First-principles data

Crystal	System	Method	Remark	Result
SiH2F2(ads) → SiH2F(ads) + F(ads) on C54-TiSi2(131) (Si/Ti termination, a < b < c)	-	rev-vdW-DF2	not checked against measurements	reaction energy (each species adsorbed separately) -0.95 eV
a-Si3N4 with 4.3 NH2/nm² and 4.3 NH/nm²	(1-ethyl-1,4-cyclohexadiene)(ethylbenzene)ruthenium adsorbed on a full inhibitor layer of butanal (bound by butanal → C4H8O*; 0.9 per nm²), surface cell area 1.16 nm²	HSE06-D3(BJ)//r²SCAN+rVV10	not checked against measurements; one patch of a glass that a learned potential made; the slab has a lower form	molecular adsorption energy (negative if bound) -1.18 eV
a-Ga2O3	O atom (bonded to 3 Ga at 1.84 to 2.01 Å) (the lower in coupling of 2 such), defect-free, melt-quenched sample 3	r2SCAN	such values missed their lab check; a learned potential made the glass	quadrupole coupling C_Q of ¹⁷O 5.06 MHz; field-gradient asymmetry η 0.45
gas-phase dissociative electron attachment e⁻ + Sb(vinyl)3 → Sb(vinyl)2 + C2H3⁻	-	CCSD(T)//ωB97X-D3(BJ)	not checked against measurements	thermochemical threshold energy at 0 K 2.07 eV